DFT results

r²SCAN+rVV10 predicts that MgSiTe3(001) [P-1, No. 2] has a surface energy of 0.18 J/m2.
r2SCAN meta-GGA predicts that SrLa2IrO6(100) [P21/c, No. 14] has a surface energy of 1.09 J/m2.
r2SCAN meta-GGA predicts that PtIn2(111) [Fm-3m, No. 225] has a surface energy of 0.87 J/m2.
r2SCAN meta-GGA gives La5Th3Ge6(-211) [P1, No. 1] a surface energy of 1.06 J/m2.
r2SCAN meta-GGA gives BaCaGa4O8(100) [Imm2, No. 44] a surface energy of 1.16 J/m2.
r2SCAN meta-GGA predicts that CrZr15O7N17(111) [P1, No. 1] (remark: may be polar) has a surface energy of 1.37 J/m2.
r2SCAN meta-GGA gives the (001) surface of CsTa28Nb16Sb8 [P4/mmm] a surface energy of 0.13 J/m2.
r2SCAN meta-GGA predicts that Ho2ScHfB8(10-13) [P6/mmm, No. 191] has a surface energy of 2.57 J/m2.
r²SCAN+rVV10 predicts that YMgSiO4F(100) [C2/c, No. 15] has a surface energy of 0.95 J/m2.
r2SCAN meta-GGA gives the (110) surface of Al2CO [Pna21] a surface energy of 1.82 J/m2.
r2SCAN meta-GGA gives Ti4Mo3Co(10-14) [R-3m, No. 166] a surface energy of 2.42 J/m2.
r2SCAN meta-GGA predicts that RhIr3Si2(111) [P21/m, No. 11] has a surface energy of 2.30 J/m2.